First-principles data

## antipolar o-Hf0.5Zr0.5O2 (211) film (Pbca, freestanding, 5 cation layers thick), Miller indices referred to a 10.0 × 5.2 × 5.1 Å cell, alternating Hf and Zr planes, clean surface
r2SCAN+rVV10 results
remark: not checked against measurements
vertical distance from cation layer 1 to cation layer 2, counted from the face where the vacuum level is higher: 2.954 Å
vertical distance from cation layer 2 to cation layer 3, counted from the face where the vacuum level is higher: 2.949 Å
vertical distance from cation layer 3 to cation layer 4, counted from the face where the vacuum level is higher: 2.949 Å
vertical distance from cation layer 4 to cation layer 5, counted from the face where the vacuum level is higher: 2.955 Å

## M-phase (P21/c) ZrO2 (-111) film with 3 layers of metal ions and vacuum on both sides, equilibrium in-plane lattice, per-area values based on the as-cut area, adsorbate-free
r2SCAN+rVV10 results
remark: not checked against measurements
cation layer 1–2 spacing (surface layer = 1, avg. of both sides): 3.209 Å

## isolated slab with 6 metal-atom layers built from bulk ferroelectric Pca21 HfO2 in the (100) orientation, polar axis along c, 2 O per surface replaced by 2 F each, per 25 Å² cell
r2SCAN+rVV10 results
remark: not checked against measurements
cation layer 1–2 spacing (surface layer = 1, avg. of both sides): 2.638 Å
cation layer 2–3 spacing (surface layer = 1, avg. of both sides): 2.614 Å
cation layer 3–4 spacing (surface layer = 1, avg. of both sides): 2.614 Å